DFT results

DFT-r2SCAN run on ordered Mg0.5Cd0.5Ag (No. 225), neutral Cd on the Ag site (Cd(Ag)), supercell size: 32 atoms finished: density of states N(E) averaged over approximately EF ± 0.4 eV = 0.257 states/eV per atom
DFT-PBE run on TaNb2C3 (No. 155) finished: density of states N(E) averaged over approximately EF ± 0.4 eV = 0.737 states/eV per atom
DFT-PBE run on Li2Mg (Cmcm), (100) surface, 9.8 Å film finished: density of states N(E) averaged over approximately EF ± 0.4 eV = 0.534 states/eV per atom
DFT (LDA) run on ordered Sn0.375Si0.625 (No. 160), As dopant on a Si site (As(Si)) (site 4 of 5), +1.6% (0001) epitaxial strain, dopant fraction 1/20 finished: density of states N(E) averaged over approximately EF ± 0.4 eV = 0.110 states/eV per atom
DFT-PBEsol run on FeCo2PtNi4 (No. 115), neutral Pt vacancy defect (Vac(Pt)), supercell size: 32 atoms finished: density of states N(E) averaged over approximately EF ± 0.4 eV = 1.147 states/eV per atom, spin polarization near the Fermi level = -56.96 %, total magnetic moment per cell = 35.41 μ_B, largest local magnetic moment (spin contribution) = 2.744 μ_B
AM05 run on diniobium carbide (No. 164), N dopant on a C site (N(C)), 11.1% N doping, -1% biaxial strain in the (0001) plane finished: density of states N(E) averaged over approximately EF ± 0.4 eV = 0.463 states/eV per atom
DFT-PBE run on NiZnSb (No. 216) finished: density of states N(E) averaged over approximately EF ± 0.4 eV = 0.372 states/eV per atom
BLYP run on AuAgZn2 (No. 225), neutral Zn vacancy defect (Vac(Zn)), supercell size: 32 atoms finished: density of states N(E) averaged over approximately EF ± 0.4 eV = 0.248 states/eV per atom
DFT-PBE run on Ti2TaRuAl8 (No. 38) finished: density of states N(E) averaged over approximately EF ± 0.4 eV = 0.516 states/eV per atom
DFT-PBE run on cubic palladium diselenide, neutral Se vacancy defect (Vac(Se)), supercell size: 24 atoms finished: density of states N(E) averaged over approximately EF ± 0.4 eV = 0.605 states/eV per atom
DFT (LDA) run on Ga4P3N (No. 215) finished: density of states N(E) averaged over approximately EF ± 0.4 eV = 0.041 states/eV per atom, enthalpy of mixing ΔH_mix from the F-43m end members GaP and GaN = 160.0 meV/atom
DFT-PBEsol run on NiAg2Cu2Al5 (No. 8), Sn dopant on an Al site (Sn(Al)) (next to 4 Ag, 1 Cu and 1 Ni), 1 of 15 replaced finished: density of states N(E) averaged over approximately EF ± 0.4 eV = 0.249 states/eV per atom
DFT-r2SCAN run on AgTa2Sb3 (No. 115), Hg dopant on an Ag site (Hg(Ag)), 1 of 4 replaced finished: density of states N(E) averaged over approximately EF ± 0.4 eV = 0.419 states/eV per atom
DFT-PBEsol run on ordered AgMg0.5Zn1.5 (No. 63) finished: density of states N(E) averaged over approximately EF ± 0.4 eV = 0.222 states/eV per atom, max. Γ phonon freq. (computed cell) = 376.6 cm^-1
SCAN run on D023 zirconium trialuminide (No. 139), Ta dopant on a Zr site (Ta(Zr)), 25% Ta doping finished: density of states N(E) averaged over approximately EF ± 0.4 eV = 0.262 states/eV per atom
DFT-PBE run on Heusler ScCu2In finished: density of states N(E) averaged over approximately EF ± 0.4 eV = 0.355 states/eV per atom
DFT-r2SCAN run on Nb3Ir (Pm-3n), neutral Nb-on-Ir antisite, 32-atom cell finished: density of states N(E) averaged over approximately EF ± 0.4 eV = 0.705 states/eV per atom
r2SCAN+D3(BJ) run on TaWS3Se (No. 156), Bi dopant on a Se site (Bi(Se)) (next to 3 W), 1 of 6 replaced finished: density of states N(E) averaged over approximately EF ± 0.4 eV = 0.457 states/eV per atom
PBE+rVV10L run on GaAl5N3As3 (No. 156), neutral N interstitial (N(i)), supercell size: 48 atoms finished: density of states N(E) averaged over approximately EF ± 0.4 eV = 0.145 states/eV per atom
rVV10 run on PtMo3Te2Se6 (No. 6) finished: density of states N(E) averaged over approximately EF ± 0.4 eV = 0.322 states/eV per atom
optB88-vdW run on HfTa2Nb3N6 (Pm) finished: density of states N(E) averaged over approximately EF ± 0.4 eV = 0.280 states/eV per atom
DFT-r2SCAN run on WMoTe4 (P21/m), Bi substituting for W, 1 in 4 finished: density of states N(E) averaged over approximately EF ± 0.4 eV = 0.394 states/eV per atom
DFT-PBE run on TiVO4 (Cmmm), neutral Ti vacancy, under +1% of biaxial strain in the (001) plane ({001} on the underlying tetragonal axes), 24-atom cell finished: density of states N(E) averaged over approximately EF ± 0.4 eV = 0.053 states/eV per atom, total magnetic moment per cell = 0.000 μ_B, largest local magnetic moment (spin contribution) = 0.000 μ_B
RPBE run on MnS2 (Pa-3) finished: density of states N(E) averaged over approximately EF ± 0.4 eV = 0.484 states/eV per atom, spin polarization near the Fermi level = -93.34 %, largest local magnetic moment (spin contribution) = 1.129 μ_B [experiment: MnS2 (pyrite, Pa-3): ordered moment 5 μB (for Mn)]
vdW-DF2 run on Si5C4Ge (Cm), neutral C vacancy (site 3 of 4), 30-atom cell finished: density of states N(E) averaged over approximately EF ± 0.4 eV = 0.096 states/eV per atom
LAK run on LaCeB4C4 (No. 83) (remark: doubtful: the cells may be in different spin or electronic states, so their differences needn't come from the stated change) finished: density of states N(E) averaged over approximately EF ± 0.4 eV = 0.527 states/eV per atom
rSCAN run on Ca4InBi (No. 99), Hf dopant on a Ca site (Hf(Ca)) (next to 1 Bi, 8 Ca and 4 In), 1 of 16 replaced (remark: doubtful) finished: density of states N(E) averaged over approximately EF ± 0.4 eV = 0.732 states/eV per atom
DFT (LDA) run on Sn2Si3Ge5 (Cm), In substituting for Sn (site 2 of 2), 1 in 6 finished: density of states N(E) averaged over approximately EF ± 0.4 eV = 0.098 states/eV per atom
DFT-PBE run on KLaAl8 (No. 12), neutral Al vacancy defect (Vac(Al)) (site 1 of 4), supercell size: 30 atoms finished: density of states N(E) averaged over approximately EF ± 0.4 eV = 0.352 states/eV per atom
DFT-PBEsol run on RuNiAl2 (No. 123), Pd dopant on a Ru site (Pd(Ru)), 25% Pd doping finished: density of states N(E) averaged over approximately EF ± 0.4 eV = 0.335 states/eV per atom
DFT-r2SCAN run on FeB-type titanium monosilicide, neutral Ti interstitial (Ti(i)), supercell size: 32 atoms finished: density of states N(E) averaged over approximately EF ± 0.4 eV = 0.471 states/eV per atom
DFT-r2SCAN run on copper gallium telluride (No. 166), Pb dopant on a Cu site (Pb(Cu)), 1 of 7 replaced finished: density of states N(E) averaged over approximately EF ± 0.4 eV = 0.483 states/eV per atom